Calculated properties

## NaPtPaS₃ [Cmcm]
r2SCAN shifted to the HSE06 gap results
calculated onset above band gap: 0.24 eV
onset of direct absorption at 10 per μm: 2.16 eV
direct absorption at 589 nm: 7.3 per μm
efficiency of an ideal solar cell 0.5 μm thick by direct absorption: 24.7 %

## AgScW₂O₈ [C2/c]
DFT-r2SCAN results
electrons per atom (filled shells, Ag 4d): 9.8
band centre from the valence band top (filled shells, Ag 4d): -1.31 eV
electrons per atom (filled shells, Sc 3d): 1.1
band centre from the valence band top (filled shells, Sc 3d): -4.16 eV
electrons per atom (filled shells, W 5d): 3.1
band centre from the valence band top (filled shells, W 5d): -5.30 eV

## C₁₂H₆Br₄ [C2/c]
r2SCAN+rVV10 results
electron density of states mass: 3.4 m_e
effective density of conduction states at 300 K: 1.5e+20 per cm³
distance to the next conduction band: 0.28 eV
hole mass: 10 m_e
hole density of states mass: 10 m_e
effective density of valence states at 300 K: 8.3e+20 per cm³

## Ir₂Pt [P3̄m1]
DFT-r2SCAN results
states at the Fermi level per eV per atom of its element (Ir 5d): 1.06
states at the Fermi level per eV per atom of its element (Pt 5d): 1.02

## Ca₁₀(CO₃)(PO₄)₆ [P1]
DFT-r2SCAN results
mean Bader charge (Ca): 1.66 e
mean Bader charge (C): 2.37 e
mean Bader charge (P): 3.86 e
mean Bader charge (O): -1.56 e

## Ta₄Nb₃Ru [P4/mmm]
DFT-r2SCAN results
states at the Fermi level per eV per atom of its element (Ta 5d): 0.76
states at the Fermi level per eV per atom of its element (Nb 4d): 0.94
states at the Fermi level per eV per atom of its element (Ru 4d): 0.47

## Li₂B₂O₄(OH)₄ [P2₁/c]
r2SCAN+rVV10 shifted to the HSE06 gap results
refractive index at 589 nm (at 9° from c): 1.49
refractive index at 589 nm (along b): 1.54
refractive index at 589 nm (nearly perpendicular to the bc plane): 1.62

## sulvanite-type Cu3VTe4 [P-43m]
r2SCAN+rVV10 results
shear modulus: 22.2 GPa
Young's modulus: 55.5 GPa
Poisson ratio: 0.25
density: 6.25 g/cm³
hydrostatic bulk modulus: 37.0 GPa
universal anisotropy index: 0.01

## ordered Cs₀.₅Na₀.₅TlBr₄ [I4̄]
r2SCAN+rVV10 results
hole mass (in the ab plane): 3.0 m_e
hole mass (along c): 36 m_e

## ThP2S6 [P42/m]
DFT-HSE06 results
calculated least direct gap: 3.65 eV
calculated band gap with spin-orbit coupling: 3.49 eV
calculated least direct gap with spin-orbit coupling: 3.66 eV

## RbCd2F6 [P-31m]
DFT-r2SCAN results
field gradient Vzz (Rb): -1.00 ×10²¹ V/m²
field gradient's asymmetry (Rb): 0.00
quadrupole coupling size (Rb): 3.23 MHz
highest NQR line (Rb): 1.61 MHz
field gradient Vzz (Cd): 3.26 ×10²¹ V/m²
field gradient's asymmetry (Cd): 0.00

## AuInGa₂ [R3m]
DFT-r2SCAN results
formation energy: -0.07 eV/atom